First-principles data

Crystal; Space group; Functional; Result
In2Ga4O9; P-3c1; DFT-r2SCAN; "crystallographic density Dx 6.80 g/cm³; energy above the lowest-energy combination of other phases 51 meV/atom; E_coh 4.74 eV/atom"
Sc3ReO; Pm-3m; DFT-r2SCAN; "crystallographic density Dx 6.97 g/cm³; energy above the lowest-energy combination of other phases 121 meV/atom; E_coh 5.77 eV/atom; density of states at the Fermi energy 0.69 per eV per atom"
Sr3MnRuO7; I4mm; DFT-r2SCAN; "crystallographic density Dx 5.81 g/cm³; energy above the lowest-energy combination of other phases 12 meV/atom; E_coh 5.36 eV/atom; density of states at the Fermi energy 0.14 per eV per atom"
Sr5GeSb2; Pnma; r²SCAN+rVV10; "crystallographic density Dx 4.41 g/cm³; energy above the lowest-energy combination of other phases -9 meV/atom; E_coh 3.49 eV/atom"
Ce3YAu8In4; R-3m; DFT-r2SCAN; "crystallographic density Dx 11.91 g/cm³; energy above the lowest-energy combination of other phases 1 meV/atom; E_coh 4.05 eV/atom; density of states at the Fermi energy 0.53 per eV per atom"
Mg4NiIn8Sn3As16; I-4m2; r²SCAN+rVV10; "crystallographic density Dx 5.05 g/cm³; energy above the lowest-energy combination of other phases 78 meV/atom; E_coh 3.21 eV/atom; density of states at the Fermi energy 0.14 per eV per atom"
SrHf2N3; P-3m1; DFT-r2SCAN; "crystallographic density Dx 10.15 g/cm³; energy above the lowest-energy combination of other phases -7 meV/atom; E_coh 6.54 eV/atom; density of states at the Fermi energy 0.21 per eV per atom"
Li6Mn2O7; C2/c; r²SCAN+U; "crystallographic density Dx 3.46 g/cm³; energy above the lowest-energy combination of other phases 54 meV/atom"
Mo3Co3N; Fd-3m; r²SCANh; "crystallographic density Dx 9.46 g/cm³; energy above the lowest-energy combination of other phases 59 meV/atom"
ZrAl2Ge; I4/mmm; DFT-r2SCAN; "crystallographic density Dx 5.23 g/cm³; energy above the lowest-energy combination of other phases 36 meV/atom; E_coh 4.66 eV/atom; density of states at the Fermi energy 0.40 per eV per atom"
Sr7In3N2; Cmmm; DFT-r2SCAN; "crystallographic density Dx 4.55 g/cm³; energy above the lowest-energy combination of other phases 19 meV/atom; E_coh 3.08 eV/atom; density of states at the Fermi energy 0.50 per eV per atom"
Hf3Zn3N; Fd-3m; DFT-PBEsol; "crystallographic density Dx 11.85 g/cm³; energy above the lowest-energy combination of other phases -47 meV/atom; density of states at the Fermi energy 0.55 per eV per atom"
wurtzite-derived Mg2SbN3; Cmc21; DFT-r2SCAN; "crystallographic density Dx 4.35 g/cm³; energy above the lowest-energy combination of other phases -14 meV/atom; E_coh 3.92 eV/atom"
TaSn2; Fddd; DFT-r2SCAN; "crystallographic density Dx 10.37 g/cm³; energy above the lowest-energy combination of other phases 49 meV/atom; E_coh 4.76 eV/atom; density of states at the Fermi energy 0.52 per eV per atom"
Er2CuGa; P4/mmm; DFT-r2SCAN; "crystallographic density Dx 9.32 g/cm³; energy above the lowest-energy combination of other phases 40 meV/atom; density of states at the Fermi energy 0.54 per eV per atom"
NbNi47Ge16; I4/mmm; DFT-r2SCAN; "crystallographic density Dx 9.32 g/cm³; energy above the lowest-energy combination of other phases 24 meV/atom; E_coh 4.72 eV/atom; density of states at the Fermi energy 0.46 per eV per atom"
IrIn31Sb32; P-43m; r²SCAN+rVV10; "crystallographic density Dx 5.77 g/cm³; energy above the lowest-energy combination of other phases 39 meV/atom; E_coh 2.97 eV/atom; density of states at the Fermi energy 0.09 per eV per atom"
Ni3S8; R-3; DFT-r2SCAN; "crystallographic density Dx 4.03 g/cm³; energy above the lowest-energy combination of other phases 55 meV/atom; E_coh 3.71 eV/atom; density of states at the Fermi energy 0.32 per eV per atom"
SrLa2Co3O9; P-1; DFT-r2SCAN; "crystallographic density Dx 6.75 g/cm³; energy above the lowest-energy combination of other phases 25 meV/atom; E_coh 5.66 eV/atom"
Tb2Zr2O7; Fd-3m; DFT-HSE06; "crystallographic density Dx 7.04 g/cm³; energy above the lowest-energy combination of other phases 37 meV/atom"
Mo3S7Cl4; P21/c; r²SCAN+rVV10; "crystallographic density Dx 3.29 g/cm³; energy above the lowest-energy combination of other phases -2 meV/atom; E_coh 4.07 eV/atom"
Ti4As3; I-43d; DFT-PBEsol; "crystallographic density Dx 6.32 g/cm³; energy above the lowest-energy combination of other phases 6 meV/atom; density of states at the Fermi energy 0.82 per eV per atom"
Cu2MgSiSe2S2; Pmn21; r²SCAN+rVV10; "crystallographic density Dx 4.18 g/cm³; energy above the lowest-energy combination of other phases 22 meV/atom; E_coh 4.04 eV/atom"
ordered NaBr0.2Cl0.8; R-3m; DFT-r2SCAN; "crystallographic density Dx 2.44 g/cm³; energy above the lowest-energy combination of other phases 4 meV/atom; E_coh 3.23 eV/atom"